* amorphous SiO2 surface bearing 4.1 OH groups per nm², reaction [CH3O3S]* + Ru(tmm)(CO)3 → [CH3O3S]Ru(tmm)(CO)2* + CO (Ru(tmm)(CO)3 = tricarbonyl(trimethylenemethane)ruthenium) at a full inhibitor layer of methanesulfonic acid (bound by MeSO3H + OH* → CH3SO3* + H2O; 3.4 per nm²), less one molecule per cell,, 1.45 nm² cell: rev-vdW-DF2//r2SCAN+rVV10 (remark: not checked against measurements; one patch of a glass that a learned potential made; the slab has a lower form) energy change of reaction from isolated reactants to adsorbed products 0.93 eV, reaction energy between isolated reactants and isolated products 1.18 eV
* SiH4* + Br* -> SiH3* + HBr* on Mo (110): r2SCAN+rVV10//rev-vdW-DF2 (remark: not checked against measurements) reaction energy for separately adsorbed reactants and products 2.39 eV
* bare Cu(111), reaction [CH3O3S]* + Ru(tmm)(CO)3 → [CH3O3S]Ru(tmm)(CO)2* + CO (Ru(tmm)(CO)3 = tricarbonyl(trimethylenemethane)ruthenium) at a full inhibitor layer of methanesulfonic acid (bound by MeSO3H → CH3SO3* + ½ H2; 5.4 per nm²), 1.48 nm² cell: rev-vdW-DF2//r2SCAN+rVV10 (remark: not checked against measurements; the reference layer relaxed to a lower form) energy change of reaction from isolated reactants to adsorbed products 1.03 eV, reaction energy between isolated reactants and isolated products 1.20 eV
* reaction Ru(hfac)* → Ru(CF3C(O)CC(CF3)O)* + H* on Ru(0001), hfac: hexafluoroacetylacetonate: rev-vdW-DF2 (remark: this method puts whole depositions too far uphill) reaction energy for separately adsorbed reactants and products -0.23 eV
* reaction cyclo[CCHCHCHCH]* → CHCHCHCHC* on Al/Ni-terminated NiAl(110): optB88-vdW//rev-vdW-DF2 (remark: not checked against measurements) reaction energy for separately adsorbed reactants and products 0.27 eV
* clean W(110), reaction Mo(NMe2)4 → C8H23MoN4* + H* (by C-H scission; Mo(NMe2)4 = tetrakis(dimethylamido)molybdenum), 1.13 nm² cell: rev-vdW-DF2//r2SCAN+rVV10 (remark: not checked against measurements; other bonds change too) energy change of reaction from isolated reactants to adsorbed products -5.38 eV
* H atom transfer from adsorbed SiHCl to the Si-terminated C54-TiSi2(111) surface, leaving SiCl*: r2SCAN+rVV10//rev-vdW-DF2 (remark: not checked against measurements) reaction energy for separately adsorbed reactants and products 0.12 eV
* amorphous Al2O3 surface bearing 7.2 OH groups per nm², reaction O-[C6H15Si]* + MoO2Cl2 → O-MoOCl2(O[C6H15Si])* at a full inhibitor layer of butyl(dimethylamino)dimethylsilane (bound by SiMe2(nBu)(NMe2) + H* → SiC6H15* + C2H7N; 2.7 per nm²), less one molecule per cell,, 1.11 nm² cell: rev-vdW-DF2//r2SCAN+rVV10 (remark: not checked against measurements; one patch of a glass that a learned potential made; the reference layer relaxed to a lower form; the slab has a lower form) energy change of reaction from isolated reactants to adsorbed products -1.02 eV
* surface reaction Rh(CH2CHCH2)(ads) + H(ads) → Rh(ads) + CH3CHCH2(ads) on RhAl(110), Al/Rh-terminated: RPBE//rev-vdW-DF2 (remark: this method puts whole depositions too far uphill) reaction energy for separately adsorbed reactants and products 0.42 eV
* adsorbed MoCl4 + adsorbed H → adsorbed MoCl3 + adsorbed HCl on Si-terminated Mo3Si(110): optB88-vdW//rev-vdW-DF2 (remark: this method puts whole depositions too far uphill) reaction energy for separately adsorbed reactants and products 0.43 eV
* H2O* + Cl* → HCl* + OH* on Rh(111) predosed to 6.0 Cl per nm², 1.01 nm² cell: r2SCAN+rVV10//rev-vdW-DF2 (remark: not checked against measurements; the slab's lower magnetic state isn't used) reaction energy for separately adsorbed reactants and products 1.36 eV
* CH3CH2C(O)CHCCHC* + O* -> CH3CH2C(O)CHCCC* + OH* on Ir (211): rev-vdW-DF2 (remark: not checked against measurements) reaction energy for separately adsorbed reactants and products 0.46 eV
* borosilicate glass with a 4:15 molar ratio of boron to silicon (model composition Si30B8O72), reaction Si-O + HF → Si-F + H-O of one molecule with one Si-O bond, mean over 3 typical bonds: r2SCAN on r2SCAN+rVV10 geometries (remark: the same calculation in r2SCAN+rVV10 missed its lab check on reaction energies; the glass is a bond-switching model) E(product) − E(empty glass) − E(free molecule) 0.24 eV
* elementary step SiBrI2* → SiI2* + Br* on Si-terminated MoSi2(10-11) (hexagonal phase): rev-vdW-DF2 (remark: not checked against measurements; the surface itself rearranges) reaction energy for separately adsorbed reactants and products -0.83 eV